Calculated properties

formula  space group  system  theory  remark  calculated maximum gap around the Fermi energy [eV]
SrBi2S4  R-3m, #166  bismuth-site tin, site fraction 1/8  HSE06+D3(BJ)  doubtful  0.551